Calculated properties

When the sulfur–lithium complex (SN–LiAl) in wurtzite AlN in #186 (charge +2, spin 3/2, about C3v symmetry, nucleus: Al with 4 N at 1.87 to 1.89 Å, 1.89 Å from the atom with the most spin, mean of 6 alike) is calculated with r2SCAN on HSE06 geometries (remark: the ground state is unsure; the isotropic part lacks core polarization), the ²⁷Al Fermi contact coupling A_iso is -9.30 MHz and the b(²⁷Al) = (A∥ − A_iso)/2 is 0.24 MHz.
When the zinc–hafnium complex (ZnAl–HfAl) in sapphire (Al₂O₃) (charge -1, spin 1/2, about C1 symmetry, nucleus: Al with 6 O at 1.85 to 2.00 Å, 3.52 Å from the atom with the most spin) is calculated with PBEsol on HSE06 geometries (remark: the isotropic part lacks core polarization), the ²⁷Al Fermi contact coupling A_iso is 11.0 MHz and the b(²⁷Al) = (A∥ − A_iso)/2 is 1.32 MHz.